First-principles data

Crystal	Space group	System	Functional	Distance from the Ti atom to its nearest neighbour, P (charge +3) [Å]	Distance from the Ti atom to its nearest neighbour, Ga (charge +2) [Å]	Distance from the Ti atom to its nearest neighbour, Ga (charge +1) [Å]	Distance from the Ti atom to its nearest neighbour, Ga (charge 0) [Å]	Distance from the Ti atom to its nearest neighbour, Ga (charge -1) [Å]
zinc blende gallium phosphide	F-43m	interstitial Ti	r2SCAN	2.38	2.56	2.53	2.46	2.44